At the r²SCAN level, Mg2Fe3GeSi2N8 (space group P-4, tetragonal) (remark: the magnetic order is undecided) shows a magnetic moment of 0.2 μB/atom. According to r²SCAN+rVV10, CdTiSnSe4Br2 (space group P3m1, trigonal) has a magnetic moment of 0.0 μB/atom. At the r²SCAN level, MnHg2In4Pb2 (space group P2/m, monoclinic) shows a magnetic moment of 0.0 μB/atom. At the r²SCAN level, WB2 (space group R-3m) shows a magnetic moment of 0.0 μB/atom. According to r²SCAN+U, SrCaV4O8 (space group C2, monoclinic) has a magnetic moment of 0.0 μB/atom. At the PBEsol level, LiHoMgWN4 (space group Pc, monoclinic) (remark: 4f moments left out) shows a magnetic moment of 0.0 μB/atom. At the PBEsol level, A15 Nb3Bi shows a magnetic moment of 0.0 μB/atom. When CrO2 (rutile, P42/mnm) is measured, the saturation moment per atom is 0.69 μB. At the r²SCAN+U level, CrO2 (space group P-31m) shows a magnetic moment of 0.7 μB/atom. At the PBEsol level, NiPt2Al6 (space group P-3m1) shows a magnetic moment of 0.0 μB/atom. At the PBEsol level, Sc2GaGeO2 (space group P4/mmm) shows a magnetic moment of 0.0 μB/atom. According to r²SCAN, RuBe3 (space group P2_1/c, monoclinic) has a magnetic moment of 0.0 μB/atom. At the r²SCAN+rVV10 level, BiSiTe3 (space group R-3, rhombohedral) shows a magnetic moment of 0.0 μB/atom. At the r²SCAN level, Hf4CN3 (space group P4/mmm, tetragonal) shows a magnetic moment of 0.0 μB/atom. At the r²SCAN level, RbPt6Cd6 (space group Immm, orthorhombic) shows a magnetic moment of 0.0 μB/atom. At the r²SCAN level, ZnGa2SnAs4 (space group I-42m, tetragonal) shows a magnetic moment of 0.0 μB/atom. According to HSE06, LiSr3Y3Sn5O18 (space group P2_1/m, monoclinic) has a magnetic moment of 0.0 μB/atom. At the r²SCAN level, ScHfMn2Co4 (space group P4/mmm, tetragonal) shows a magnetic moment of 1.2 μB/atom. At the r²SCAN+rVV10 level, Ni3GeTe2 (space group P6_3/mmc, hexagonal) shows a magnetic moment of 0.0 μB/atom. According to r²SCAN+rVV10, manganese bismuth telluride (Bi2MnTe4) (space group R-3m, rhombohedral) has a magnetic moment of 0.0 μB/atom. At the PBEsol level, Os4AlSi3 (space group Im-3m) shows a magnetic moment of 0.0 μB/atom. At the r²SCAN+D4 level, molybdenum sulfide selenide (MoSeS) (space group P-3m1, trigonal) shows a magnetic moment of 0.0 μB/atom. At the r²SCAN level, Nb2In7N (space group P-3m1, trigonal) shows a magnetic moment of 0.0 μB/atom. According to r²SCAN+U, Li4Fe2TeO8 (space group Pbam, orthorhombic) has a magnetic moment of 0.0 μB/atom. According to r²SCAN+U, BeNiO2 (space group P3m1, trigonal) has a magnetic moment of 0.0 μB/atom. At the r²SCAN level, beta-PrZnPO (space group R-3m, rhombohedral) (remark: 4f moments left out) shows a magnetic moment of 0.0 μB/atom. According to r²SCAN, SrNiGa6 (space group P4/mmm, tetragonal) has a magnetic moment of 0.0 μB/atom. According to r²SCAN, YCoSn (space group Pnma, orthorhombic) has a magnetic moment of 0.0 μB/atom. At the r²SCAN+rVV10 level, Al5Se8 (space group P-4, tetragonal) (remark: the magnetic order is undecided) shows a magnetic moment of 0.1 μB/atom. According to r²SCAN+rVV10, Mg8Ru5Os3B32 (space group Pmm2, orthorhombic) has a magnetic moment of 0.0 μB/atom. According to r²SCAN, V2Mo3H (space group I-4m2, tetragonal) has a magnetic moment of 0.0 μB/atom. According to r²SCAN+U, V2Si4O11 (space group P1, triclinic) has a magnetic moment of 0.0 μB/atom. At the HSE06 level, Pt2B (space group P42/mnm) shows a magnetic moment of 0.0 μB/atom.